First-principles data

[PET-OMAD-S (machine-learned potential)] Mg3Ca5C16 (Fmmm): formation energy = 0.27 eV per atom
[DFT-PBEsol] BeCd3Te2Se2 (Cmm2): formation energy = -0.45 eV per atom
[DFT-HSE06] AuK2Br5 (C2/m): formation energy = -1.09 eV per atom
[r2SCAN+rVV10] GaInSe3 (Cmc21): formation energy = -0.69 eV per atom
[DFT-HSE06] ZnMgTe2 (Pm): formation energy = -0.81 eV per atom
[PET-OMat-S (machine-learned potential)] Fe2La2P2N (C2/m): formation energy = -1.08 eV per atom
[DFT-PBEsol] MnTl2BrCl5 (I4mm): formation energy = -0.98 eV per atom
[DFT (LDA)] Zn3Mg4O7 (R3m) (remark: doubtful: it includes the strain energy of another functional's geometry): formation energy = -2.65 eV per atom